Computed values

At the rev-vdW-DF2 level, a sheet of TiMoTe4 [C2/m] (2 layers) shows a work function of 5.26 eV.

According to DFT (PBE), a (10-10) slab of O1-lithium titanium disulfide (5.9 Å film) has a work function of 4.68 eV.

At the WC level, a (10-10) slab of delta′-niobium nitride [P63/mmc] (5.0 Å film) shows a work function of 4.07 eV. Experimentally, NbN (phase not stated) has a work function of 3.92 eV.

At the DFT (PBEsol) level, the (001) surface of epsilon-FeSi [P213] (4.4 Å film) (remark: doubtful) shows a work function of 4.74 eV.

According to DFT (PBEsol), the point defect P_S (site 1 of 3) in a sheet of ordered GeS1.5Se0.5 (8.33% P) (remark: doubtful) has a work function of 5.89 eV.

According to DFT (PBEsol), a slab model of the (111) surface of NbIr3 (about 9 Å thick, with Ni for the outermost Ir) has a work function of 4.74 eV.

At the rev-vdW-DF2 level, a slab model of the (001) surface of dicopper antimonide (about 12 Å thick, with As for the outermost Sb) shows a work function of 4.70 eV.

According to r²SCAN+SOC, a (111) slab of TiGa3 [Pm-3m] (11.4 Å film) has a work function of 4.32 eV.

At the DFT-LDA level, the (010) surface of InSb [Pmmn] (14.6 Å film) shows a work function of 4.55 eV. Measurements on InSb (zinc blende, F-43m) find a work function of 4.77 eV.

According to DFT (PBEsol), a (11-20) slab of PtCoO2 [R-3m] (7.0 Å film) has a work function of 4.62 eV.

At the DFT (PBEsol) level, a (10-10) slab of PtAu [R-3m] (4.9 Å film) shows a work function of 5.81 eV.

According to DFT (PBE), a (110) slab of CaF2-type AuIn2 (9.5 Å film) has a work function of 4.12 eV.

At the DFT (PBE) level, the (010) surface of TaNb [Cmmm] (7.0 Å film) shows a work function of 4.70 eV.

At the rev-vdW-DF2 level, a two-dimensional structure of GeBi2Se2Te2 [R3m] (2 layers) (remark: doubtful) shows a work function of 6.06 eV.

According to WC, a (0001) slab of hcp aluminum (4.7 Å film) has a work function of 4.20 eV. In the lab, Al (Fm-3m) shows a work function of 4.1 eV (metal in Al-SiO2-Si contact).

At the BLYP level, a (11-20) slab of TiTaCN [R3m] (7.7 Å film) shows a work function of 3.00 eV.

According to r2SCAN meta-GGA, a (100) slab of AgCoAl [I4mm] (4.3 Å film) has a work function of 3.96 eV.

According to PBEsol+D3(BJ), a (001) slab of FeSi-type AuBe (4.7 Å film) has a work function of 3.94 eV.

At the DFT (PBEsol) level, a (110) slab of ScTaGaAl [Pmm2] (4.7 Å film) shows a work function of 4.02 eV.

At the DFT (PBE) level, a (100) slab of AuCuAl4 [I422] (9.2 Å film) shows a work function of 4.16 eV.

According to revPBE, a (11-20) slab of Ta2BP [R-3m] (10.0 Å film) has a work function of 4.16 eV.

According to DFT (PBEsol), the (100) surface of TiPtSi2 [Pmn21] (8.1 Å film) has a work function of 4.48 eV.

At the r2SCAN meta-GGA level, a (110) slab of TiMoNi4 [C2/m] (10.1 Å film) shows a work function of 4.48 eV.

At the r2SCAN meta-GGA level, a (111) slab of tellurium [Pm-3m] (7.3 Å film) shows a work function of 4.68 eV. As measured, Te (A8, P3121) has a work function of 4.73 eV (thermionic).

At the r2SCAN meta-GGA level, a (100) slab of PtCu5 [C2/m] (12.9 Å film) shows a work function of 4.92 eV.

According to DFT (PBEsol), a (11-20) slab of Fe2VN3 [P3m1] (4.5 Å film) (remark: doubtful) has a work function of 4.81 eV.

At the DFT (PBEsol) level, the (001) surface of rock-salt LaSb [Fm-3m] (19.4 Å film) shows a work function of 3.96 eV.

At the DFT (PBE) level, a (010) slab of HfMoSi [Pnma] (3.5 Å film) shows a work function of 4.00 eV.

According to r2SCAN meta-GGA, a (110) slab of Si3C [Imm2] (16.1 Å film) has a work function of 4.62 eV.

At the DFT (PBE) level, the (100) surface of PdNi5 [C2/m] (18.6 Å film) shows a work function of 5.01 eV.

According to DFT (PBE), the (001) surface of Nb [Im-3m] (4.9 Å film) has a work function of 3.65 eV. In experiments on the (001) surface of Nb (Im-3m), the work function is 4.02 eV (bcc, single crystal, (001) face).

At the r2SCAN meta-GGA level, a (11-20) film of ThPb (about 9 Å thick, with Ge for the outermost Pb) shows a work function of 3.01 eV.